Simulation summary

NiBr2 (R-3m), In replacing Ni (InNi), doped with 8.33% indium by PBE+D3(BJ) -> total magnetic moment per cell 21 μ_B, maximum atom-resolved spin moment 1.351 μ_B
SnGe2N4 (Imma), C replacing N (CN) (next to 3 Ge and 1 Sn), doped with 6.25% carbon by DFT-PBEsol -> total magnetic moment per cell 1 μ_B, maximum atom-resolved spin moment 0.244 μ_B
Zn3In2Te6 (P3m1), Hg replacing In (HgIn) (4-fold site), site fraction 1/6 by DFT-PBEsol (remark: doubtful: a missing or small moment may come from starting with too little spin, or none) -> total magnetic moment per cell 0.000 μ_B, maximum atom-resolved spin moment 0.000 μ_B
ordered CdS0.8Se0.2 (Cm), N replacing S (NS) (site 1 of 4), site fraction 1/12 by DFT-PBEsol (remark: doubtful) -> total magnetic moment per cell 0.317 μ_B, maximum atom-resolved spin moment 0.062 μ_B
HfZrSe4 (P-3m1), Cl substituting for Se (site 4 of 4), 1 in 24 by PBE+D3(BJ) (remark: doubtful) -> total magnetic moment per cell 0.390 μ_B, maximum atom-resolved spin moment 0.071 μ_B
CuCrS2 (R3m), neutral Cu vacancy (VCu), 28-atom supercell by DFT (LDA) -> total magnetic moment per cell 20.01 μ_B, maximum atom-resolved spin moment 2.786 μ_B
BN (P-6m2), neutral B vacancy (VB) (site 1 of 2), 36-atom supercell by DFT (LDA) (remark: doubtful: the moment doesn't fit the electron count, so bands are partly filled on this k-mesh) -> total magnetic moment per cell 0.672 μ_B, maximum atom-resolved spin moment 0.105 μ_B
NaAuF4 (I4/mcm), neutral F vacancy (VF), 24-atom supercell by DFT-PBEsol (remark: doubtful) -> total magnetic moment per cell 1 μ_B
ordered Mo0.5W0.5S2 (P-6m2), Cl replacing S (ClS) (next to 3 W), site fraction 1/16 by DFT (LDA) (remark: doubtful) -> total magnetic moment per cell 0.000 μ_B, maximum atom-resolved spin moment 0.000 μ_B
ordered Pb2ZnSe0.5Te2.5 (Pm), P replacing Te (PTe) (site 4 of 5), doped with 20% phosphorus by HSE03 (remark: doubtful) -> total magnetic moment per cell 0.333 μ_B, maximum atom-resolved spin moment 0.074 μ_B
GeHf2O6 (C222), N replacing O (NO) (next to 2 Hf), doped with 16.7% nitrogen by DFT-PBE -> total magnetic moment per cell 1 μ_B, maximum atom-resolved spin moment 0.530 μ_B
WMoSe4 (P-3m1), In substituting for Mo, 1 in 6 by r2SCAN+rVV10 (remark: doubtful: the moment doesn't fit the electron count, so bands are partly filled on this k-mesh) -> total magnetic moment per cell 0.750 μ_B, maximum atom-resolved spin moment 0.257 μ_B
GaAlP2 (P3m1), neutral Al-on-P antisite (site 4 of 6), 36-atom cell by DFT-PBE (remark: doubtful) -> total magnetic moment per cell 0.050 μ_B
ordered Mg0.5Hg0.25Zn0.25O (Amm2), neutral Zn vacancy (VZn), 32-atom supercell by WC -> total magnetic moment per cell 2 μ_B, maximum atom-resolved spin moment 0.341 μ_B
ordered MgSn0.25Ge0.25Si0.5N2 (P1), neutral Si vacancy (VSi) (site 1 of 2), 32-atom supercell by DFT-PBEsol -> total magnetic moment per cell 2 μ_B, maximum atom-resolved spin moment 0.552 μ_B
C (C2/m), neutral C vacancy (VC) (site 2 of 2), 36-atom supercell by rev-vdW-DF2 (remark: doubtful: the moment doesn't fit the electron count, so bands are partly filled on this k-mesh) -> total magnetic moment per cell 0.885 μ_B, maximum atom-resolved spin moment 0.140 μ_B
YGa4AlN6 (Cm), neutral Ga vacancy (site 2 of 2), 36-atom cell by DFT-r2SCAN -> total magnetic moment per cell 3 μ_B, maximum atom-resolved spin moment 0.575 μ_B
ordered In0.5Ga0.5Se (R3m), Sb replacing Se (SbSe) (next to 3 In), doped with 12.5% antimony by PBE+D3(BJ) (remark: doubtful) -> total magnetic moment per cell 0.343 μ_B, maximum atom-resolved spin moment 0.076 μ_B
Hf3Ge3N8 (R3), C replacing N (CN) (next to 3 Hf), doped with 12.5% carbon by DFT-PBEsol (remark: doubtful) -> total magnetic moment per cell 0.480 μ_B, maximum atom-resolved spin moment 0.131 μ_B
In2AlP2Sb (I-4m2), Pb replacing In (PbIn), site fraction 1/10 by r2SCAN+rVV10 (remark: doubtful: the moment doesn't fit the electron count, so bands are partly filled on this k-mesh) -> total magnetic moment per cell 0.750 μ_B, maximum atom-resolved spin moment 0.077 μ_B
TaNbO5 (Pm), neutral O vacancy (VO) (next to 2 Ta), 28-atom supercell by DFT-PBEsol (remark: doubtful) -> total magnetic moment per cell 0.477 μ_B, maximum atom-resolved spin moment 0.037 μ_B
ordered Ge0.5Si0.5O2 (P2_1/c), neutral Ge vacancy (VGe), 36-atom supercell by revTPSS (remark: doubtful: the moment doesn't fit the electron count, so bands are partly filled on this k-mesh) -> total magnetic moment per cell 3.734 μ_B, maximum atom-resolved spin moment 0.411 μ_B
Ba2CaWO6 (I4/m), neutral O vacancy (VO) (6-fold site), 30-atom supercell by DFT (LDA) (remark: doubtful) -> total magnetic moment per cell 0.244 μ_B, maximum atom-resolved spin moment 0.084 μ_B
InAl5N6 (R3), neutral Al vacancy (VAl) (site 2 of 3), 24-atom supercell by DFT-PBEsol -> total magnetic moment per cell 3 μ_B, maximum atom-resolved spin moment 0.277 μ_B
GaP (C2/m), neutral P interstitial, under -1% of biaxial strain in the (11-20) plane, 36-atom cell by DFT-PBEsol (remark: doubtful) -> total magnetic moment per cell 0.444 μ_B, maximum atom-resolved spin moment 0.052 μ_B
InGa2P3 (P6_3mc), neutral In vacancy (VIn), 36-atom supercell by DFT-PBEsol (remark: doubtful) -> total magnetic moment per cell 0.117 μ_B, maximum atom-resolved spin moment 0.015 μ_B
Zr3GeO8 (I-42m), Lu replacing Zr (LuZr) (4-fold site), site fraction 1/6 by DFT-PBEsol -> total magnetic moment per cell 0.951 μ_B, maximum atom-resolved spin moment 0.088 μ_B
SbBN2 (P-3m1), C substituting for N (next to 3 B), 1 in 16 by DFT (LDA) -> total magnetic moment per cell 1 μ_B, maximum atom-resolved spin moment 0.249 μ_B
ordered In0.75Ga0.25P0.25As0.75 (R3m), neutral In-on-P antisite defect (InP), 32-atom supercell by DFT (LDA) (remark: doubtful: the moment doesn't fit the electron count, so bands are partly filled on this k-mesh) -> total magnetic moment per cell 0.654 μ_B, maximum atom-resolved spin moment 0.161 μ_B
ordered KCl0.8I0.2 (C2/m), neutral K self-interstitial (K_{i}), 30-atom supercell by DFT-r2SCAN (remark: doubtful: the moment doesn't fit the electron count, so bands are partly filled on this k-mesh) -> total magnetic moment per cell 0.557 μ_B, maximum atom-resolved spin moment 0.012 μ_B
α-Si3N4, neutral Si vacancy (VSi) (site 2 of 2), 28-atom supercell by DFT-PBE (remark: doubtful: the moment doesn't fit the electron count, so bands are partly filled on this k-mesh) -> total magnetic moment per cell 1.5 μ_B, maximum atom-resolved spin moment 0.234 μ_B
MnHg2S3 (I-4m2), Tl replacing Hg (TlHg), site fraction 1/8 by DFT-PBEsol (remark: doubtful) -> total magnetic moment per cell 0.050 μ_B, maximum atom-resolved spin moment 3.767 μ_B